Simulation summary

Q: What does r2SCAN+rVV10 with HSE06 band edges give for the Mo_V defect in vanadyl phosphate (P4/n) (at the defect's most favorable μ limit) (remark: further charges may be stable)?
A: The defect formation energy at mid-gap is -0.39 eV.

Task: estimate the r2SCAN with HSE06 band edges result for the Kᵢ defect in ErKO₂ (R3̄m) (at the defect's most favorable μ limit) (remark: further charges may be stable).
Answer: defect formation energy at mid-gap 2.44 eV

Task: estimate the r2SCAN with HSE06 band edges result for the O_N defect in calcium nitride (R3̄c) (at the defect's most favorable μ limit) (remark: further charges may be stable).
Answer: defect formation energy at mid-gap 0.01 eV

Task: estimate the r2SCAN+rVV10 with HSE06 band edges result for Mn on Cu's site in Cu2MoSe4 (P-42m) (in the growth that favours it most).
Answer: defect formation energy at mid-gap 1.21 eV

Task: estimate the r2SCAN with HSE06 band edges result for the Cl_O defect in Cd₂HgO₃ (R3̄m) (3b lattice site, (x, y, z) = (0, 0, 0.5), host decomposition phases as chemical reservoirs) (remark: further charges may be stable).
Answer: defect formation energy at mid-gap 0.43 eV

Q: What does r2SCAN with HSE06 band edges give for Mn on Cd's site in CdBeS2 (Pna21) (in the growth that favours it most) (remark: further charges may be stable)?
A: The defect formation energy at mid-gap is 0.10 eV.

Q: What does r2SCAN with HSE06 band edges give for the Srᵢ defect in Ti₂Sr₅N₆ (C2/c) (at the defect's most favorable μ limit) (remark: further charges may be stable)?
A: The defect formation energy at mid-gap is 0.49 eV.

Q: What does r2SCAN with HSE06 band edges give for the O_F defect in Mg₃BO₃F₃ (P6₃/m) (at the defect's most favorable μ limit)?
A: The defect formation energy at mid-gap is 1.24 eV.